Simulation summary

crystal, symmetry, case, theory, remark, result
tetragonal Zn3NbTi2, #123, -, SevenNet-0 (machine-learned potential), -, average volume per atom 15.6 Å³/atom
monoclinic VNO, #14, -, LDA, -, average volume per atom 8.6 Å³/atom
orthorhombic CdMg5TeS2Se3, #25, -, PBEsol+D3(BJ), -, electron band mass 0.28 m₀
rhombohedral Zn5Cd2Se7, #160, -, r²SCAN+D3(BJ)-ATM, -, electron band mass 0.12 m₀
tetragonal TaTiN, #129, -, r²SCAN+rVV10+SOC, -, calculated Eg 0.00 eV
Rh5Pb3, Cmmm, -, r2SCAN, -, mass per unit volume 13.74 g/cm³; mean distance to the closest neighbouring atom 2.758 Å; lattice parameter a 7.519 Å; b 8.638 Å; length of lattice vector c 4.229 Å; average distance from the Pb site to its first coordination shell 2.888 Å
tetragonal PtMn2W, #123, -, PBEsol, -, mass per unit volume 15.70 g/cm³; mean distance to the closest neighbouring atom 2.610 Å; average distance from W to its 12 nearest neighbors 2.636 Å
half-Heusler CdNaAs, -, -, HSEsol, -, calculated Eg 0.24 eV
orthorhombic NiTiGe, #62, "+2% [010] uniaxial strain, lateral dimensions fixed", MACE-MPA-0 (machine-learned potential), without LO-TO splitting, highest-frequency Γ mode without LO–TO splitting 269 cm^-1
orthorhombic ZrHf2Ba3O9, #65, -, r2SCAN, -, average volume per atom 14.7 Å³/atom
tetragonal ordered BeSe0.4Te0.6, #119, -, GFN1-xTB (tight binding), -, G_VRH 60.85 GPa; Young's modulus E in the Hill approximation 147.8 GPa; elastic tensor component C11 177.9 GPa; elastic tensor component C12 23.41 GPa; elastic tensor component C13 57.96 GPa; elastic tensor component C33 142.7 GPa
Li2CdZnAs2, R3m, -, rVV10, -, average volume per atom 19.9 Å³/atom
tetragonal AgCaO2, #123, -, HSE06, -, calculated Eg 0.00 eV
tetragonal KYF4 (potassium yttrium tetrafluoride), #123, -, PBEsol, -, elastic tensor component C33 103.7 GPa; elastic tensor component C44 25.97 GPa; ν (Hill average) 0.275; longitudinal wave velocity of the polycrystalline aggregate 5.578 km/s; transverse elastic wave velocity in the polycrystal 3.105 km/s; θD^el 417.8 K
tetragonal ScFe2MoN, #123, -, PBEsol+DMFT, -, maximum PM-phase persistent d-shell moment 1.367 μB; largest instantaneous d-shell moment m_inst 2.146 μB; m*/m_band 2.628
triclinic MoLuO4Br, #2, uniaxial strain ε = +1.6% along [001], PBEsol, without LO-TO splitting, highest-frequency Γ mode without LO–TO splitting 942 cm^-1